Sr2OI2 in No. 72, Br_I defect, 1 of 12 replaced; HSE06; lattice constant a 7.676 Å; lattice constant b 12.92 Å; lattice constant c 6.467 Å; mean distance from the doped site to its 10 nearest neighbours 3.637 Å; change in volume per atom -0.872 %
Mg4NiCu2 in R-3m; SevenNet-l3i5 (machine-learned potential); volume 17.1 Å³ per atom
CaLaSe2 in No. 123, K_La defect, with 12.5% potassium; r2SCAN; density of states within about 0.4 eV of the Fermi level 0.309 states/eV per atom
beta-ZrSi in Cmcm, Hf substituting for Zr, 1 in 12; MACE-MPA-0 (machine-learned potential); substitution energy 0.23 eV
Co2AlSi (110) in No. 225, 7.9-Å-thick slab; WC (remark: doubtful: it includes the strain energy of another functional's geometry); surface energy 1.73 J/m²
Mg3Y2Co2 in No. 65, neutral Y_Co defect, 35 atoms per supercell, pure elements as reference; r2SCAN (remark: doubtful: the cells may be in different spin or electronic states, so their differences needn't come from the stated change); defect formation energy 0.46 eV
YZnGa2 in No. 123, neutral V_Y defect, 32 atoms per supercell, pure elements as reference; r2SCAN+rVV10; defect formation energy 3.45 eV
In4Ga2Te3Se3 in No. 8, free-standing 2D crystal, 2L; SOGGA (remark: doubtful); electron affinity 4.21 eV
Co2FeAl in No. 225, Ti_Al defect, 1 of 8 replaced; r2SCAN+rVV10 (remark: doubtful); substitution energy 0.12 eV
RuAsSe in No. 14; r2SCAN; energy of formation -0.49 eV per atom
WMo4Ge10 in Fmmm, Bi substituting for Ge (next to 5 Ge, 2 Mo and 3 W), 1 in 30; optPBE-vdW (remark: doubtful: it includes the strain energy of another functional's geometry); substitution energy 2.23 eV
Sn6Ge9Si in No. 8, neutral V_Sn defect (site 1 of 6), 32 atoms per supercell, pure elements as reference; BEEF-vdW (remark: doubtful: it includes the strain energy of another functional's geometry); defect formation energy 0.11 eV
CaPS3 in No. 12; rev-vdW-DF2; mean spacing of the layers 6.540 Å
Na2Tl3Br5, (100) film, about 13 Å thick (on the ordered crystal's own axes), with Ag for the outermost Tl; LDA; ionization potential 6.79 eV
Ca2Ta2O7 in Fd-3m, Gd substituting for Ca, 1 in 8; PBEsol; lattice constant a 10.41 Å; mean distance from the doped site to its 2 nearest neighbours 2.217 Å; change in volume per atom 0.053 %
HfPt2Si2 in No. 139; PBEsol; lowest optical phonon at the zone centre (negative if imaginary) -69.35 cm⁻¹
RbLiTe in No. 129; AK13 (remark: doubtful); hole mass (harmonic mean over directions) 1.244 m_e
SrAu3Ga in No. 129; PBEsol; energy of formation -0.54 eV per atom
Nb2CuSi2 in No. 71; HSE03; calculated band gap 0.00 eV
Sr2CuSi2O7 in P-421m; r2SCAN+D3(BJ); calculated widest gap near the Fermi level 2.200 eV; calculated gap between filled and empty levels 1.068 eV
Ta2Si in Pnma, (100) surface, 16.8 Å film; r2SCAN+SOC; density of states within about 0.2 eV of the Fermi level 0.469 states/eV per atom
Pt4Co3NiGa4 in No. 2; PBEsol; energy of formation -0.38 eV per atom
α-diplatinum silicide, Pb_Si defect, 1 of 8 replaced; mBEEF; density of states within about 0.4 eV of the Fermi level 0.264 states/eV per atom
Sn3GeSSe7 in No. 156, neutral V_Se defect (site 3 of 7), 48 atoms per supercell, pure elements as reference; SCAN+rVV10 (remark: doubtful: it includes the strain energy of another functional's geometry); defect formation energy 0.62 eV